When Nb2WMo5 (space group Imm2) is calculated with MACE-MPA-0 (machine-learned potential), the G_VRH is 101.9 GPa, the VRH-averaged elastic modulus E is 273.7 GPa, the ν_VRH is 0.343, the isotropic aggregate VP is 6.284 km/s, the aggregate shear-wave velocity VS is 3.073 km/s and the Debye characteristic temperature from elastic data is 405.0 K.
When Cu4In3Sn2Sb (space group P3m1) is calculated with SevenNet-l3i5 (machine-learned potential), the G_VRH is 15.75 GPa, the VRH-averaged elastic modulus E is 43.60 GPa, the single-crystal elastic constant C11 is 80.87 GPa, the single-crystal elastic constant C12 is 55.33 GPa, the single-crystal elastic constant C13 is 51.39 GPa and the single-crystal elastic constant C33 is 88.42 GPa.
We ran DFT (PBEsol) on BaPd2Zn (space group Pmmn) and found that its G_VRH is 20.73 GPa, its VRH-averaged elastic modulus E is 54.69 GPa, its ν_VRH is 0.319, its isotropic aggregate VP is 3.199 km/s, its aggregate shear-wave velocity VS is 1.649 km/s and its Debye characteristic temperature from elastic data is 194.3 K.
When Cs2SnBr4I2 (space group I4/mmm) (at the lattice parameters of Cs2SnCl4I2) is calculated with DFT (PBEsol), the G_VRH is 4.74 GPa, the VRH-averaged elastic modulus E is 13.20 GPa, the single-crystal elastic constant C11 is 27.39 GPa, the single-crystal elastic constant C12 is 13.63 GPa and the single-crystal elastic constant C13 is 19.96 GPa.
We ran MACE-MPA-0 (machine-learned potential) on In5Zn (space group Pmma) and found that its G_VRH is 2.17 GPa, its VRH-averaged elastic modulus E is 6.36 GPa, its ν_VRH is 0.468, its isotropic aggregate VP is 2.280 km/s, its aggregate shear-wave velocity VS is 0.560 km/s and its Debye characteristic temperature from elastic data is 64.60 K.
We ran MACE-MPA-0 (machine-learned potential) on LaPdPtGe2 (space group F222) (F222 order) and found that its G_VRH is 29.79 GPa, its VRH-averaged elastic modulus E is 81.00 GPa, its highest zone-center phonon frequency of the computed cell is 188.4 cm⁻¹, its ν_VRH is 0.360, its isotropic aggregate VP is 3.711 km/s and its aggregate shear-wave velocity VS is 1.737 km/s.
We ran MACE-MPA-0 (machine-learned potential) on Sc4STe5 (space group C2/m) and found that its G_VRH is 20.66 GPa, its VRH-averaged elastic modulus E is 50.40 GPa, its ν_VRH is 0.220, its isotropic aggregate VP is 3.401 km/s, its aggregate shear-wave velocity VS is 2.038 km/s and its Debye characteristic temperature from elastic data is 220.1 K.
When TiMnFe2 (space group P4/mmm) is calculated with MACE-MPA-0 (machine-learned potential), the G_VRH is 73.81 GPa, the VRH-averaged elastic modulus E is 191.7 GPa, the single-crystal elastic constant C11 is 257.2 GPa, the single-crystal elastic constant C12 is 92.83 GPa, the single-crystal elastic constant C13 is 128.6 GPa and the single-crystal elastic constant C33 is 214.1 GPa.
When FePd2PtNi4 (space group Pm) is calculated with EAM (force field), the G_VRH is 52.54 GPa, the VRH-averaged elastic modulus E is 143.0 GPa, the highest zone-center phonon frequency of the computed cell is 269.1 cm⁻¹, the configurational energy (Pmmm ordering taken as zero) is 0.745 meV/atom, the ν_VRH is 0.361 and the isotropic aggregate VP is 4.548 km/s.
When Rb2Ge3Te5 (space group C2/m) is calculated with DFT (PBEsol), the G_VRH is 7.76 GPa, the VRH-averaged elastic modulus E is 20.43 GPa, the ν_VRH is 0.316, the isotropic aggregate VP is 2.436 km/s, the aggregate shear-wave velocity VS is 1.263 km/s and the Debye characteristic temperature from elastic data is 128.6 K.
When InFeIr2 (space group Fm-3m) (on the lattice of MgFeIr2) is calculated with PET-OMat-S (machine-learned potential), the G_VRH is 65.57 GPa, the VRH-averaged elastic modulus E is 180.4 GPa, the single-crystal elastic constant C11 is 267.6 GPa, the single-crystal elastic constant C12 is 228.1 GPa, the single-crystal elastic constant C44 is 137.7 GPa and the ν_VRH is 0.375.
When RuPdAs (space group F-43m) is calculated with PET-OMat-S (machine-learned potential), the G_VRH is 72.83 GPa, the VRH-averaged elastic modulus E is 191.7 GPa, the single-crystal elastic constant C11 is 313.9 GPa, the single-crystal elastic constant C12 is 103.0 GPa, the single-crystal elastic constant C44 is 56.65 GPa and the ν_VRH is 0.316.